Simulation summary

According to HSE06 on r2SCAN geometries, the metal atom (of those within 4 Å) whose 1s level changes most at interstitial H (charge +1) in amorphous InGaZnO4 (cooled at 270 K/ps) (remark: such values missed their lab check; a learned potential made the glass; some sites include a lasting rearrangement of the glass) has a mean absolute ⁶⁷Zn quadrupolar coupling constant C_Q over 13 sites where that atom is Zn of 34.4 MHz, a smallest absolute ⁶⁷Zn NQCC (C_Q) of 13 sites with Zn in that position of 16.6 MHz, a maximum magnitude of the ⁶⁷Zn quadrupolar coupling constant C_Q over 13 sites where that atom is Zn of 53.1 MHz, a 1σ width of the distribution of zinc-67 quadrupolar coupling (C_Q) magnitudes over 13 Zn sites of 12.2 MHz and a size of the quadrupole coupling C_Q of ⁶⁷Zn, mean over the 8 sites where it's bonded to 4 O of 29.2 MHz.
At the HSE06 on r2SCAN geometries level, the metal atom (of those within 4 Å) whose 1s level changes most at interstitial H (charge +1) in amorphous In-Zn-O with In:Zn = 1:1 (remark: such values missed their lab check; a learned potential made the glass; some sites aren't minima in HSE06; some sites include a lasting rearrangement of the glass) shows a mean absolute ⁶⁷Zn quadrupolar coupling constant C_Q over 14 sites where that atom is Zn of 28.2 MHz, a smallest absolute ⁶⁷Zn NQCC (C_Q) of 14 sites with Zn in that position of 10.5 MHz, a maximum magnitude of the ⁶⁷Zn quadrupolar coupling constant C_Q over 14 sites where that atom is Zn of 54.7 MHz and a 1σ width of the distribution of zinc-67 quadrupolar coupling (C_Q) magnitudes over 14 Zn sites of 12.9 MHz.
At the r²SCAN level, the nearest metal to an H on metal at interstitial H (charge -1) in amorphous In-Ga-Zn oxide (In:Ga:Zn = 3:2:1) (remark: such values missed their lab check; a learned potential made the glass; some sites include a lasting rearrangement of the glass; most sites probably have a lower form) shows a mean absolute ⁶⁷Zn quadrupolar coupling constant C_Q over 7 sites where that atom is Zn of 15.4 MHz, a smallest absolute ⁶⁷Zn NQCC (C_Q) of 7 sites with Zn in that position of 6.0 MHz, a maximum magnitude of the ⁶⁷Zn quadrupolar coupling constant C_Q over 7 sites where that atom is Zn of 25.4 MHz, a 1σ width of the distribution of zinc-67 quadrupolar coupling (C_Q) magnitudes over 7 Zn sites of 7.8 MHz, an absolute ⁷¹Ga C_Q (mean of 9 sites where that metal is Ga) of 21.1 MHz and a minimum magnitude of C_Q(⁷¹Ga) over 9 such Ga sites of 12.0 MHz.
According to HSE06 on r2SCAN geometries, the nearest metal to an H on metal at an O vacancy holding one H (charge +1) in amorphous mixed oxide of indium, gallium and zinc in the atomic proportions 1:2:1 (remark: such values missed their lab check; a learned potential made the glass; some sites include a lasting rearrangement of the glass) has a mean absolute ⁶⁷Zn quadrupolar coupling constant C_Q over 4 sites where that atom is Zn of 21.3 MHz, a smallest absolute ⁶⁷Zn NQCC (C_Q) of 4 sites with Zn in that position of 13.3 MHz, a maximum magnitude of the ⁶⁷Zn quadrupolar coupling constant C_Q over 4 sites where that atom is Zn of 34.7 MHz, a 1σ width of the distribution of zinc-67 quadrupolar coupling (C_Q) magnitudes over 4 Zn sites of 9.3 MHz, an absolute ⁷¹Ga C_Q (mean of 18 sites where that metal is Ga) of 21.5 MHz and a minimum magnitude of C_Q(⁷¹Ga) over 18 such Ga sites of 4.0 MHz.
According to LAK on r2SCAN geometries, the nearest metal to an H on metal at an O vacancy holding one H (charge -1; with two electrons trapped on metals) in amorphous Ga-Zn oxide (Ga:Zn = 1:5) (remark: such values missed their lab check; a learned potential made the glass; some sites may ionize in a larger cell; some sites aren't minima in HSE06; most sites are probably less stable than at charge +1) has a mean absolute ⁶⁷Zn quadrupolar coupling constant C_Q over 19 sites where that atom is Zn of 19.5 MHz, a smallest absolute ⁶⁷Zn NQCC (C_Q) of 19 sites with Zn in that position of 10.8 MHz, a maximum magnitude of the ⁶⁷Zn quadrupolar coupling constant C_Q over 19 sites where that atom is Zn of 40.1 MHz, a 1σ width of the distribution of zinc-67 quadrupolar coupling (C_Q) magnitudes over 19 Zn sites of 6.9 MHz, an average absolute quadrupolar coupling constant C_Q of Zn-67, 4 sites bonded to 2 O and 1 H of 15.6 MHz and an average absolute quadrupolar coupling constant C_Q of Zn-67, 14 sites bonded to 3 O and 1 H of 19.1 MHz.
At the HSE06 on r2SCAN geometries level, the nearest metal to an H on metal at an O vacancy holding one H (charge +1) in amorphous mixed oxide of indium, gallium and zinc in the atomic proportions 3:1:2 (remark: such values missed their lab check; a learned potential made the glass; some sites include a lasting rearrangement of the glass) shows a mean absolute ⁶⁷Zn quadrupolar coupling constant C_Q over 9 sites where that atom is Zn of 18.8 MHz, a smallest absolute ⁶⁷Zn NQCC (C_Q) of 9 sites with Zn in that position of 7.4 MHz, a maximum magnitude of the ⁶⁷Zn quadrupolar coupling constant C_Q over 9 sites where that atom is Zn of 35.0 MHz and a 1σ width of the distribution of zinc-67 quadrupolar coupling (C_Q) magnitudes over 9 Zn sites of 8.0 MHz.